DFT results

gas-phase reaction SiI → Si + I / a collision-limit estimate on PBE0-D3(BJ) (remark: not checked against measurements) / log10 of an upper bound on the high-pressure rate constant in s⁻¹ (200 °C) -18.9 / log10 of an upper bound on the high-pressure rate constant in s⁻¹ (300 °C) -13.0 / log10 of an upper bound on the high-pressure rate constant in s⁻¹ (400 °C) -8.9
[Cu(C3H4N2)(OH)](aq) + C3H3N2⁻(aq) ⇌ [Cu(C3H3N2)2]⁻(aq) + H2O, ligand, in any protonation state: pyrazole / ωB97M-V/C-PCM//B3LYP-D4 with no outer waters (remark: the same calculation in ωB97M-V/SMD missed its lab check) / log10 of the binding constant at 25 °C 10.7
zincblende SiC, Ni(Si) defect / r2SCAN meta-GGA / Bader charge of the Ni atom (defect charge +2) 0.74 e / Bader charge of the Ni atom (defect charge +1) 0.75 e / Bader charge of the Ni atom (defect charge 0) 0.77 e / Bader charge of the Ni atom (defect charge -1) 0.80 e
AlHCl2 adsorbed on the Al-terminated Al3Ti(110) surface / detailed balance with unit sticking on RPBE//rev-vdW-DF2 (remark: the same calculation in rev-vdW-DF2 missed its lab check on binding energies) / log10 of the desorption rate constant in s⁻¹ (200 °C) 4.3 / log10 of the desorption rate constant in s⁻¹ (300 °C) 6.5 / log10 of the desorption rate constant in s⁻¹ (400 °C) 8.0
β-Si3N4, (Al(Si)–C(Si)) defect complex, charge -1, atom: N with 1 C at 1.45 Å, 1 Si at 1.73 Å and 1 Al at 1.86 Å, 1.4 Å from the defect / HSE06 ΔSCF on r²SCAN geometries (remark: such values missed their lab check) / core-level N 1s binding-energy shift (relative to the same site in the perfect crystal) -0.66 eV / core-level N 1s binding-energy shift (relative to the mean over N's sites in the perfect crystal) -0.97 eV
m-HfO2 (110) slab in vacuum (P21/c, 8 cation layers), surface loading of 3 HF for every 38 Å² of each face / PBEsol on r²SCAN+rVV10 geometries (remark: not checked against measurements; sensitive to the arrangement of H) / magnitude of the difference between its faces' vacuum levels 0.00 eV
single Au atom on freestanding 1H-WSe2 monolayer with two adjacent Se vacancies in the top Se layer, as-landed position, atom supplied from below / r²SCAN+rVV10 (remark: this method missed its lab check) / height above the sheet's mid-plane -3.81 Å
corundum-type Ga2O3, Cr(Ga) defect / HSE06 hybrid DFT (remark: this method missed its lab check on levels) / zero phonon line (electron capture at charge +1) 3.19 eV / relaxation energy (electron capture at charge +1) 1.08 eV / mean phonon energy (electron capture at charge +1) 81 meV / lower bound on the Huang Rhys factor (electron capture at charge +1) 13.2 / classical barrier to nonradiative capture (electron capture at charge +1) 1.04 eV / emission peak if radiative (electron capture at charge +1) 2.12 eV